DFT results

[MEAM (force field)] CoCu11 in C2/m, +1.5% biaxial strain in the (010) plane: energy relative to the unstrained cell = 4.068 meV/atom, mean in-plane stress, positive in tension = 3.636 GPa
[N12] Hf2VIn in P4/mmm: formation energy = -0.10 eV/atom
[rVV10] C₂H₈MgN₂O₄Te₂ in P2₁/c, at 8 gigapascals: electron effective mass = 1.77 m_e
[r2SCAN] HgNa₂SSe₃Sn in Cm: calculated band gap = 0.79 eV
[r2SCAN] CuPt-ordered InAs₀.₅Sb₀.₅ in R3m, at 6 gigapascals: density of states within about 0.2 eV of the Fermi level = 0.014 states/eV per atom
[r2SCAN] Al₃Cu₂HfNiSc₂ in Amm2, (001)-plane biaxial strain: +3.6%: density of states within about 0.2 eV of the Fermi level = 0.632 states/eV per atom, energy relative to the unstrained cell = 23.48 meV/atom, mean in-plane stress, positive in tension = 5.827 GPa
[r²SCAN+SOC] GePtSiTi₂ in I4/m: formation energy = -0.81 eV/atom
[HSE06] KInS2 in Pna21, +1% biaxial strain in the (100) plane: calculated smallest direct gap = 3.079 eV